First-principles data

Within HSE06+D3, trigonal CaMg2As2 in P-3m1 is found to have an energy of formation of -1.1 eV per atom.

tetragonal GaHF2 in P4/nmm was studied in HSE06+D3, where its energy of formation equals -1.7 eV per atom.

Pt4Ag4Cd in I4/mmm was studied in r2SCAN meta-GGA, where its energy of formation equals -0.1 eV per atom.

orthorhombic BaBiO2Cl in Cmcm was studied in r2SCAN+rVV10, where its energy of formation equals -2.3 eV per atom.

monoclinic UV2O8 in C2/m was studied in r2SCAN+rVV10, where its energy of formation equals -2.7 eV per atom.

Ge2TeI2 in R-3m was studied in HSE06+D3, where its energy of formation equals -0.2 eV per atom.

hexagonal Ti2AlN in P6_3/mmc was studied in r2SCAN+rVV10, where its energy of formation equals -1.3 eV per atom.

cubic RaPbO3 in Pm-3m was studied in r2SCAN meta-GGA, where its energy of formation equals -1.8 eV per atom.

monoclinic Si2TeS3 in C2 was studied in r2SCAN meta-GGA, where its energy of formation equals -0.5 eV per atom.

Zr2TeS in P-6m2 was studied in r2SCAN meta-GGA, where its energy of formation equals -1.4 eV per atom.

Within r2SCAN meta-GGA, monoclinic Au5Hg in C2/m is found to have an energy of formation of 0.0 eV per atom.

Na2LiVO4 in I-4 was studied in r2SCAN meta-GGA, where its energy of formation equals -2.4 eV per atom.

hexagonal La2Pd2AsP in P-6m2 was studied in r2SCAN meta-GGA, where its energy of formation equals -1.4 eV per atom.

cubic CeRuH3 in Pm-3m was studied in r2SCAN meta-GGA, where its energy of formation equals -0.5 eV per atom.

orthorhombic (CO2)(Cl2O) in Amm2 was studied in optB86b-vdW, where its energy of formation equals -0.6 eV per atom.

hexagonal Rh3InPb2 in P-6m2 was studied in DFT (PBEsol), where its energy of formation equals -0.2 eV per atom.

Within r2SCAN meta-GGA, Li5Au5Zn6In4 in I-4 is found to have an energy of formation of -0.4 eV per atom.

Within optB86b-vdW, monoclinic KTa3Te6 in C2/m is found to have an energy of formation of -0.5 eV per atom.

Within r2SCAN meta-GGA, tetragonal Ti2Pd2In in P4/mbm is found to have an energy of formation of -0.5 eV per atom.

tetragonal SrNiSb in I4_1md was studied in r2SCAN meta-GGA, where its energy of formation equals -0.7 eV per atom.

HfNi2Si2 in I4/mmm was studied in r2SCAN meta-GGA, where its energy of formation equals -0.8 eV per atom.

Within r2SCAN+rVV10, rhombohedral K2SnGeSb2 in R3m is found to have an energy of formation of -0.4 eV per atom.

Within r2SCAN+rVV10, hexagonal LuHg3 in P6_3/mmc is found to have an energy of formation of -0.4 eV per atom.

Within r2SCAN+U, cubic Ac2CoFeO6 in Fm-3m is found to have an energy of formation of -2.7 eV per atom.